Nd2MnPdO6 (P21/c) by r²SCAN+U => crystal density 7.35 g cm⁻³, ΔE vs. competing phases 51 meV/atom
U2Ta3Si4 (P21/c) by DFT-PBE => crystal density 11.76 g cm⁻³, ΔE vs. competing phases -19 meV/atom, crystal binding energy relative to isolated atoms 6.65 eV atom⁻¹, DOS(EF) 1.36 per eV per atom
Y2TlN (P63/mmc) by DFT (r2SCAN) => crystal density 7.74 g cm⁻³, ΔE vs. competing phases 63 meV/atom, crystal binding energy relative to isolated atoms 4.94 eV atom⁻¹, DOS(EF) 0.52 per eV per atom
FeNiRbF6 (Pmmm) by r²SCAN+U => crystal density 4.12 g cm⁻³, ΔE vs. competing phases 52 meV/atom
epsilon-SnCu3 (Pmmn) by DFT (r2SCAN) => crystal density 9.16 g cm⁻³, ΔE vs. competing phases 32 meV/atom, crystal binding energy relative to isolated atoms 3.70 eV atom⁻¹, DOS(EF) 0.26 per eV per atom; vs experiment: density = 8.9 g/cm³ (orthorhombic Cu3Ti type)
BiSb3S6 (Pmc21) by r²SCAN+D4 => crystal density 5.11 g cm⁻³, ΔE vs. competing phases 4 meV/atom
UB2O6 (C2/c) by r²SCAN+U => crystal density 5.01 g cm⁻³, ΔE vs. competing phases -44 meV/atom; vs experiment: density = 5.1 g/cm³ (calculated from X-ray cell, X-ray diffraction)
Cr2BaAs2 (I4/mmm) by DFT-PBE => crystal density 5.94 g cm⁻³, ΔE vs. competing phases 9 meV/atom, crystal binding energy relative to isolated atoms 3.73 eV atom⁻¹, DOS(EF) 0.58 per eV per atom
HgTlBr3 (Pnma) by r²SCAN+rVV10 => crystal density 7.00 g cm⁻³, ΔE vs. competing phases -6 meV/atom, crystal binding energy relative to isolated atoms 2.23 eV atom⁻¹
Ir2CuNa2S5 (R3m) by DFT (r2SCAN) => crystal density 6.00 g cm⁻³, ΔE vs. competing phases 103 meV/atom, crystal binding energy relative to isolated atoms 4.16 eV atom⁻¹, DOS(EF) 0.41 per eV per atom
Ti2CoH6 (Fm-3m) by DFT (r2SCAN) => crystal density 4.51 g cm⁻³, ΔE vs. competing phases 111 meV/atom, crystal binding energy relative to isolated atoms 3.38 eV atom⁻¹, DOS(EF) 0.45 per eV per atom
hexagonal GeO2, no spin by DFT (r2SCAN) => crystal density 4.26 g cm⁻³, crystal binding energy relative to isolated atoms 4.95 eV atom⁻¹; vs experiment: GeO2 (hexagonal, P3121): density = 4.25 g/cm³ (298 K), cohesive energy = 4.9094 eV per atom (0 K)
ScNa3F6 (P21/c) by DFT (r2SCAN) => crystal density 2.94 g cm⁻³, crystal binding energy relative to isolated atoms 4.77 eV atom⁻¹; vs experiment: density = 2.87 g/cm³ (β, X-ray density, X-ray diffraction)
AgP4I (P-1) by DFT (r2SCAN) => crystal density 4.06 g cm⁻³, crystal binding energy relative to isolated atoms 3.03 eV atom⁻¹
Co9P (P4/m) by DFT (r2SCAN) => crystal density 8.63 g cm⁻³, ΔE vs. competing phases 142 meV/atom, crystal binding energy relative to isolated atoms 4.59 eV atom⁻¹, DOS(EF) 0.88 per eV per atom
CuMn2Na2P2Cl (P4/nmm) by r²SCAN+rVV10 => crystal density 3.67 g cm⁻³, ΔE vs. competing phases 34 meV/atom, crystal binding energy relative to isolated atoms 3.63 eV atom⁻¹, DOS(EF) 0.04 per eV per atom